Calculated properties

Substitutional Os on the Hf site in monoclinic hafnium oxide (total magnetic moment 0 μB for q = -2 and 1 μB for q = -3) was studied in HISS (remark: a lower electronic state was found; one charge is never the lowest (negative U); one vibration describes it poorly; the host also self-traps holes; such values missed their lab check), where its full width at half maximum of the emission band at 0 K for hole capture at charge -3 equals 0.39 eV. an O vacancy with added H near the interface of HfO2 on Si(001) (0.3 Å into the amorphous HfO2 from interface 1, the upper (001) face of Si against HfO2) was studied in HSE06 (remark: one site in one model; the defect moves or rebonds away from this site; a nearby site is lower; the passivant doesn't stay bonded at the defect; its depth differs with its charge; not checked against measurements), where its hydrogen binding energy referenced to the free atom for a Fermi level at the silicon conduction band edge (positive when bound) equals 2.01 eV. Within r2SCAN, cubic Al (aluminum) [Fm-3m] (under uniaxial compression along [110], all other stress components relaxed) (remark: past the first instability in r2SCAN) is found to have a transverse strain along [001] at 14% compressive strain of 5.4 %, a transverse strain along [001] at 16% compressive strain of 6.4 %, a transverse strain along [001] at 18% compressive strain of 7.8 %, a transverse strain along [001] at 20% compressive strain of 9.1 %, a transverse strain along [001] at 22% compressive strain of 9.8 % and a transverse strain along [001] at 24% compressive strain of 10.0 %. Ni diffusing interstitially in corundum (alumina) (path: the lowest for long-range travel, charge 0) was studied in r2SCAN (remark: not checked against measurements), where its migration barrier Em equals 1.48 eV, its pressure derivative of the migration barrier, dE_m/dP equals 4.8 Å³, its ∂Em/∂ε_biax in the (001) plane, tensile strain positive equals -184 meV/%, its lowest (signed) strain coefficient of the migration energy among orientations, under uniaxial tension along [100] equals -120 meV/% and its highest change in migration barrier per unit tensile strain over all orientations, uniaxial stress along [100] equals -3 meV/%. The reaction O-MoCl2(OH)2* + H2O → O-MoCl(OH)3* + HCl (co-reactant's ligand exchange; following O-H* + MoCl5 → O-MoCl4* + HCl and then O-MoCl4* + H2O → O-MoCl3(OH)* + HCl and then O-MoCl3(OH)* + H2O → O-MoCl2(OH)2* + HCl; the grafted Mo is bonded to one O of the surface) on α-cristobalite SiO2(101) with 4.9 single silanols per nm² (1.63 nm² cell) was studied in transition-state theory on ωB97M-V//r2SCAN+rVV10 with a CCSD(T) cluster correction (remark: r2SCAN+rVV10 missed its lab check on barriers; a lower path may exist; other bonds change too; the products lie above the transition state), where its log10(k/s⁻¹) from the adsorbed state at 300 °C equals 5.4 and its log10(k/s⁻¹) from the adsorbed state at 400 °C equals 6.4. the gas-phase dissociative electron attachment e⁻ + IrCp(C2H4)(CO) → IrCp(C2H4)⁻ + CO was studied in r2SCAN-D4//ωB97X-D3(BJ) (remark: not checked against measurements), where its thermochemical threshold Eth(0 K) equals 2.02 eV. Within PBEsol (partly with r2SCAN force constants) + T-matrix and Boltzmann transport, substitutional P on the Si site in zinc-blende Ge0.5Si0.5 (ordered model, q = +1, n_def = 1×10²⁰ cm⁻³, without phonon-carrier scattering) (remark: the same calculation in r2SCAN missed its lab check on dopants that give free carriers; the real, disordered material conducts heat much less well) is found to have a mean phonon-defect scattering rate τ⁻¹ at 0.5 THz from the mass perturbation VM alone of 1.9e-05 ns⁻¹, a mean phonon-defect scattering rate τ⁻¹ at 1 THz from the mass perturbation VM alone of 0.00033 ns⁻¹, a mean phonon-defect scattering rate τ⁻¹ at 1.5 THz from the mass perturbation VM alone of 0.0020 ns⁻¹, a mean phonon-defect scattering rate τ⁻¹ at 2 THz from the mass perturbation VM alone of 0.011 ns⁻¹, a mean phonon-defect scattering rate τ⁻¹ at 3 THz from the mass perturbation VM alone of 0.11 ns⁻¹ and a mean phonon-defect scattering rate τ⁻¹ at 4 THz from the mass perturbation VM alone of 0.082 ns⁻¹. Within rev-vdW-DF2, NH2NH adsorbed on Ru(0001) precovered with 0.6 cymene per nm² (1.59 nm² cell, cymene: p-cymene) (remark: this method missed its lab check on clean surfaces) is found to have a ΔEf [NH3(g)/H2(g) reference] of 0.21 eV. Fd-3m Ge with [B_Ge] = 1.4×10²¹ cm⁻³ (3.12% of lattice sites) (neutral dopants in a periodic supercell, undoped r2SCAN lattice parameters, without SOC, CBM taken at L) was studied in r2SCAN (remark: not checked against measurements), where its VBM shift upon doping, with host-core alignment equals 0.090 eV, its Bloch character retained by the valence band edge equals 98 %, its fraction of the valence band edge state on boron equals 2.7 %, its CBM energy of the doped crystal relative to the pristine CBM, after alignment at the host cores equals 0.034 eV, its Bloch character retained by the conduction band edge equals 97 % and its B character of the CBM equals 2.2 %. Within r2SCAN-D4//ωB97X-D3(BJ), the gas-phase dissociative ionization e⁻ + CF3CF=CH2 → CF3CFCH⁺ (rearranged) + H + 2 e⁻ (parent molecule: 2,3,3,3-tetrafluoropropene) is found to have a thermochemical threshold Eth(0 K) of 12.44 eV. Within DD-RSH-CAM, B on O's site in cubic Y2O3 [Ia-3] (remark: an unsure finite-size correction; the host's gap may be too wide) is found to have a transition level (4+/5+) above Ev of 3.56 eV and a transition level (4+/5+) below Ec of 3.52 eV. A pair made of a substitutional N atom and a substitutional Zn atom in silicon-I (charge 0, spin 1/2, about Cs symmetry, nucleus: Si with 4 Si at 2.36 to 2.38 Å, 3.86 Å from the atom with the most spin, mean of 2 alike) was studied in r2SCAN on HSE06 geometries (remark: the isotropic part lacks core polarization), where its ²⁹Si Fermi contact term equals -13.5 MHz and its anisotropic ²⁹Si hyperfine constant b (A∥ = a + 2b) equals -4.17 MHz. the reaction SnCl2(py)(g) + e⁻ → SnCl2⁻(g) + C5H5N(g) (py: pyridine) was studied in PBE0-D3(BJ)//ωB97X-D3(BJ) (remark: not checked against measurements), where its thermochemical threshold Eth(0 K) equals -0.60 eV. Within BEEF-vdW on rescaled rev-vdW-DF2 geometries, Pt in place of one Rh atom in the top plane of the Rh(100) surface (remark: the same calculation in rev-vdW-DF2 missed its lab check on pure metals) is found to have a substitution energy E_sub (Pt on the Rh site, elemental solid reference states) of -0.35 eV and an impurity segregation energy, E(this site) − E(same site type 3.7 Å deep) of -0.31 eV. Within RPBE//rev-vdW-DF2, the elementary step SiN* → N* + Si* on the Si-terminated NiSi2(111) slab (remark: not checked against measurements) is found to have an energy change of the surface reaction, each species adsorbed on its own of 0.56 eV. A surface Ti atom (bonded to 8 Si, and to I of the adsorbate; level with the adsorbate-free surface's top heavy atom; one of 2 alike) beside intact adsorbed SiH2I2 on bare C54-TiSi2(001) (coverage 0.64 per nm²) was studied in r2SCAN ΔSCF on r2SCAN+rVV10 geometries (remark: its lab check passed, but had no case like this; the thin slab distorts; the surface is metastable, as it has a lower form; at best metastable, as a reacted form is lower), where its Ti 2p3/2 BE shift from the substrate signal equals 0.48 eV, its initial-state component of the Ti 2p3/2 binding energy shift with respect to the substrate line equals 0.84 eV and its final-state (screening) contribution to the Ti 2p3/2 binding energy shift from the substrate line equals -0.36 eV. an O vacancy with 2 La in place of 2 Hf beside it near the interface of amorphous HfO2 on amorphous In3GaZn2O8 (0.1 Å into the amorphous HfO2 from interface 1) was studied in HISS (remark: one site in one model; the same calculation in HSE06 missed its lab check), where its defect level (+2/0) above EV of a-In3GaZn2O8 equals 1.44 eV. An H atom (neighbours Ga at 1.63 Å (which has 3 O), In at 2.39 Å (5 O); nearest O at 2.76 and 2.83 Å) at an O vacancy holding one H (charge +1; as H on metal; the missing O was bonded to 2 In and 1 Ga; nearest metals Ga at 2.0 Å, In at 2.4 Å, In at 2.7 Å, In at 3.1 Å and In at 3.3 Å) in a-InGaZnO (In:Ga:Zn = 10:1:1) was studied in r2SCAN (remark: such values missed their lab check, which had only other elements; a learned potential made the glass), where its ²H QCC (C_Q) equals 0.063 MHz and its quadrupolar asymmetry parameter ηQ equals 0.12. Within r2SCAN, a pair made of substitutional P on the Si site and H in an interstitial position in beta-silicon nitride (charge 0, Cs symmetry, local vibrational mode: the 3rd highest of 3, mostly of atoms other than the defect's H, in a phonon gap) (remark: its lab check passed, but had no case like this) is found to have a H→D isotope shift of the defect's harmonic vibrational frequency of -5.6 cm^-1 and a harmonic isotopic frequency ratio ω_H/ωD (D substituted for the H atom of the defect) of 1.007. CoCp2 adsorbed on hydroxylated rutile SnO2(110), with 4.7 terminal OH and 4.7 bridging OH per nm² (molecular adsorption, coverage 0.78 nm⁻²) was studied in r2SCAN+rVV10 (remark: a self-trapped state could be lower; the gap nearly closes, so it's sensitive to the cell and method), where its d_min(H_ads···O_surf), nonbonded equals 2.34 angstrom, its largest adsorption-induced change in Co-C bond length equals -0.107 angstrom and its largest change in C-C bond length on adsorption equals 0.019 angstrom. gaseous B(NH2) (name: amidoboron) was studied in r2SCAN-D4//ωB97X-D3(BJ) (remark: not checked against measurements), where its adiabatic ionization energy equals 8.63 eV. the fcc Rh(111) / 7 atomic planes of N-terminated rock-salt TiN(111) / fcc Rh(111) junction (listed from the bottom up, matched at 9:7:9 surface cells, strained by up to 1.2%, each crystal's close-packed rows turned from the last one's by 19° then 19°, the two leads twinned) was studied in r2SCAN + Landauer transport (remark: this method missed its lab check on sharp joins of pure metals; an idealized interface; it has moments that may be an artifact), where its AR equals 2.20 fΩ m², its ⟨R⟩, average electron reflection probability equals 82.9 % and its Landauer–Büttiker conductance per unit area equals 0.3760 ×10¹⁵ S/m². An ordered monolayer of the phosphonic acid C11H26NO3P (R-PO(OH)2 → RPO3H* + ½ H2, R = 11-aminoundecyl) on bare Cu(111) substrate was studied in BEEF-vdW on rev-vdW-DF2 geometries (remark: not checked against measurements; a small difference, which magnifies errors), where its ΔE_rxn per additional molecule for a coverage change from 3.64 to 4.55 nm⁻² (exothermic if negative) equals -1.4 eV and its ΔE_rxn per additional molecule for a coverage change from 4.55 to 5.21 nm⁻² (exothermic if negative) equals -1.0 eV. An O atom (bonded to 4 In; 2.76 Å from the defect) at an O vacancy holding one H (charge +1; as H on metal; the missing O was bonded to 2 In, 1 Ga and 1 Zn; nearest metals Zn at 2.0 Å, In at 2.1 Å, Ga at 2.3 Å, In at 2.5 Å and Zn at 3.2 Å) in amorphous In-Ga-Zn oxide (In:Ga:Zn = 3:1:2) was studied in LAK on r2SCAN geometries (remark: such values missed their lab check; a learned potential made the glass), where its oxygen-17 quadrupolar coupling C_Q equals 3.67 MHz. Within PBE0-D3(BJ)/SMD//B3LYP-D4, the aqueous cleavage of the P-O bond of PO(OH)2-OSi(OH)3 (a cluster model of phosphosilicate glass) by HF2⁻ (3 further explicit waters, etchant at 1 mol/L, associative path) (remark: this method missed its lab check) is found to have a ΔG‡(25 °C, largest rise from reactants or any earlier minimum) of 114.8 kJ mol⁻¹ and a base-10 logarithm of the per-bond Eyring rate in s⁻¹ at 25 °C and an etchant concentration of 1 mol L⁻¹ of -7.3. Within r2SCAN, interstitial N at the coincidence interface of B20 CoSi(001) with bcc Ta(110) (1.15 nm² of interface per solute atom, supercell with 6:15 surface cells, rotation angle 1°, in-plane strains in Ta of 2.7% and -3.2%) (remark: not checked against measurements; an idealized interface, with no sites tried inside the Ta; the host has moments that may be an artifact; the interface was relaxed in a higher electronic state; the conductor would break within itself first) is found to have a free-surface segregation energy from an interstitial site in bulk CoSi (negative if bound) (solute on the Ta fracture surface) of -6.31 eV. Within DD-PBE0 on r2SCAN+rVV10 geometries, N/F-substituted SrTiO3 in the perovskite structure (1 O-site N and 1 O-site F per 8 f.u.) (lowest-energy config. found, stress σ = 0, s.g. P1) (remark: not checked against measurements; its symmetry isn't settled) is found to have a calculated E_gap of 3.23 eV. Within PBE0-D3(BJ)//ωB97X-D3(BJ), the gas-phase dissociation ZrMeCl → ZrCl + CH3 (remark: not checked against measurements; a ground state's spin is unsure) is found to have a bond strength (BDE, 0 K) of 3.03 eV. an O vacancy in amorphous In-Zn oxide (In:Zn = 1:2) (mean over sites) was studied in r2SCAN (remark: a learned potential made the glass; not checked against measurements; the RPA puts such levels lower in energy; leaves out sites that trap nothing, so probably too deep for the whole film; some of its traps are shallow in r2SCAN, and may ionise in a larger cell), where its transition level (0/2+) below Ec equals -0.46 eV, its trap depth below EC of the (+2/0) level, after any downhill migration hop in each charge state equals -0.68 eV and its thermodynamic +2/0 transition level measured down from the CBM, both charges on a single site equals -0.30 eV. Within B2GP-PLYP-D3(BJ)//ωB97X-D3(BJ), the gas-phase dissociative electron attachment e⁻ + ZrF4(thf) → ZrF3(thf) + F⁻ (thf: tetrahydrofuran) (remark: not checked against measurements) is found to have a thermochemical threshold Eth(0 K) of 3.42 eV. Within PBE0-D3(BJ), the gas-phase reaction MoO2Br2 → MoOBr2 + O (remark: not checked against measurements) is found to have a bond dissociation enthalpy at 298 K of 568.6 kJ mol⁻¹ and a reaction entropy ΔSr (298 K, 1 bar) of 159 J/(mol K). Within HISS + transition-state theory with r2SCAN prefactors, interstitial H in non-crystalline Ga-Zn oxide of metal ratio Ga:Zn = 1:2 (156-atom cell, configuration 2) (remark: a learned potential made the glass; the activation energy is too high, to judge by measurements) is found to have an activation energy for defect diffusion (charge +1, 100–400 °C) of 1.58 eV and a log10 of the Arrhenius prefactor of the diffusivity in cm²/s for charge +1 between 100 and 400 °C of -1.9.